Within GGA-PBEsol, the (111) surface plane of CaF2-type nickel disilicide (15.7-Å-thick slab) is found to have a density of states within about 0.2 eV of the Fermi level of 0.329 states/eV per atom. Within GGA-PBEsol, a (100) film of TiSi (about 10 Å thick, with Cu for the outermost Si) is found to have a density of states within about 0.2 eV of the Fermi level of 0.859 states/eV per atom, a spin polarisation near the Fermi level of 16.98 % and a largest spin moment on one atom of 0.334 μB.